Formula	Symmetry	Theory	Remark	ΔHf [eV per atom]
AgCuS	P63/mmc	DFT-r2SCAN	-	-0.13
Al2SSe2	Imm2	DFT (LDA)	doubtful: it includes the strain energy of another functional's geometry	-0.91
KLaTi2O6	P4/mmm	DFT-r2SCAN	-	-3.40
Ca-Ni-Al compound CaNi3Al2	P6/mmm	DFT-r2SCAN	-	-0.47
Be2Cd3SeTe4	I-4m2	DFT-PBEsol	-	-0.35
Ca3PBrI2	Pm	PBEsol+D3(BJ)	doubtful: it includes the strain energy of another functional's geometry	-1.65
PdTeSe	P3m1	DFT-PBEsol	-	-0.36
Ga7P5Sb2	R3m	optB88-vdW	doubtful: it includes the strain energy of another functional's geometry	-0.28